{"formula": "monoclinic ordered RbLiCdSe1.5S0.5", "sg": "C2", "xc": "rMS-RPBEl", "energy of mixing from RbLiCdS2 and RbLiCdSe2 in the I-4m2 structure [meV/atom]": 1.931}